DFT results

At the vdW-DF-cx level, Ni₄CuAl₃ (Pmmm) shows a ΔHf of -0.51 eV atom⁻¹. According to CHGNet 0.3.0 (machine-learned potential), RuGaCl₆ (R3̄) ((0001) biaxial strain, ε = +3%) has a strain energy per atom of 2.298 meV/atom and a mean in-plane stress (negative in compression) of 0.607 GPa. According to PBEsol, TaCu (Pm3̄m) has an optical reflectivity at a wavelength of 589 nm of 57.87 %, an index of refraction at 589 nm of 2.971, an optical extinction coefficient at a wavelength of 589 nm of 3.526, an index of refraction at 193 nm of 1.605 and an optical extinction coefficient at a wavelength of 193 nm of 2.231. According to r2SCAN, MgMn₄Se₂Te₃ (I4̄m2) has a density ρ of 4.366 g/cm³, an average nearest-neighbor distance of 2.654 angstrom, a unit cell dimension a of 4.404 angstrom, a c lattice constant of 30.77 angstrom and a mean distance between the magnesium site and the 4 closest atoms of 2.775 angstrom. According to r2SCAN, Rh₈Au (I4/mmm) (-3% equibiaxial strain in (001), other strain components zero) has a mean density of states in a window of roughly ±0.2 eV centred on EF of 1.400 states/eV per atom and a mean in-plane stress (negative in compression) of -21.12 GPa. According to r2SCAN+D3(BJ), Bi₂OS₂ (P4/nmm) (external pressure of 2 GPa) has a direction-averaged hole mass mh (harmonic mean) of 0.178 mₑ. At the HSE06 level, CaGe₂P₂ (R3̄m) ((0001) biaxial strain, ε = -1.6%) shows a mean density of states in a window of roughly ±0.2 eV centred on EF of 0.063 states/eV per atom. According to PBEsol, TiMoPtSi₃ (Amm2) (+1.2% uniaxial strain parallel to [001]) has a mean density of states in a window of roughly ±0.2 eV centred on EF of 0.590 states/eV per atom, a strain energy per atom of 0.604 meV/atom and a uniaxial stress (tension positive) of 1.031 GPa. At the r2SCAN level, Mn₃Fe₂Ni₂ (Imm2) shows a mean density of states in a window of roughly ±0.2 eV centred on EF of 0.926 states/eV per atom, an electron spin polarization in an energy window around EF of -21.22 % and a maximum local spin moment of 3.190 μB. According to r2SCAN, Ga₇N₃As₃Sb (Imm2) (under uniaxial strain of +2% in the [100] direction, other dimensions fixed) has a strain energy per atom of 3.931 meV/atom and a uniaxial stress (tension positive) of 3.015 GPa. According to AM05, CrB-type NbB ((001) biaxial strain, ε = +1.5%) has a mean density of states in a window of roughly ±0.2 eV centred on EF of 0.260 states/eV per atom and an avg. Fermi velocity vF of 5.665 10⁵ m/s. At the r2SCAN level, ordered Zn₀.₆Cd₀.₄S₀.₄Te₀.₆ (Cm) shows an average electron effective mass of 0.12 mₑ. According to PET-OMat-S (machine-learned potential), Cs₂BaPb₂Te₄ (C2/m) has a cell volume per atom of 46.5 Å3/atom. According to PET-OMat-S (machine-learned potential), VHg₅Ag₂ (I4/mmm) (remark: without LO-TO splitting) has a top zone-centre optical mode of 113 1/cm. At the PBEsol level, PuGe (Pnma) (remark: doubtful) shows a mean density of states in a window of roughly ±0.4 eV centred on EF of 2.602 states/eV per atom. According to rVV10, Ti3Ni4Ge4 (Immm) (+1% biaxial strain in the (001) plane) has a mean density of states in a window of roughly ±0.4 eV centred on EF of 0.624 states/eV per atom.